Computed values

- TiSn3S4Te3Se (Cm): PBE+rVV10L (remark: doubtful: it includes the strain energy of another functional's geometry) mixing enthalpy with respect to R3m TiSn3S4Te4 and R3m TiSn3S4Se4 -10.85 meV atom⁻¹